r²SCAN gives a crystalline MoWC2 electrode on amorphous ZrO2, interfacial oxygen 2 nm⁻² (remark: a learned potential made the glass; this method failed its lab check) an effective work function of 4.609 eV.
r²SCAN gives a crystalline W3Rh electrode on amorphous Al2O3, interfacial oxygen 2 nm⁻² (remark: a learned potential made the glass; this method failed its lab check) an effective work function of 4.322 eV.
r²SCAN gives crystalline MoYC2 on amorphous Al2O3 with 4.5 O/nm² between them (remark: a learned potential made the glass; this method failed its lab check) an effective work function of 3.966 eV.
r²SCAN gives a crystalline MoZrC2 electrode on amorphous HfO2, interfacial oxygen 2 nm⁻² (remark: a learned potential made the glass; this method failed its lab check) an effective work function of 3.859 eV.
r²SCAN gives a crystalline Ti3ZrC4 electrode on amorphous HfO2, interfacial oxygen 4.5 nm⁻² (remark: a learned potential made the glass; this method failed its lab check) an effective work function of 3.620 eV.
r²SCAN gives a crystalline Al3Re electrode on amorphous HfO2 (remark: a learned potential made the glass; this method failed its lab check) an effective work function of 3.656 eV.
r²SCAN gives a crystalline MoWN2 electrode on amorphous HfO2, interfacial oxygen 4.5 nm⁻² (remark: a learned potential made the glass; this method failed its lab check) an effective work function of 4.940 eV.
r²SCAN gives a largely disordered Lu3Ca electrode on amorphous HfO2 (remark: a learned potential made the glass; this method failed its lab check) an effective work function of 3.354 eV.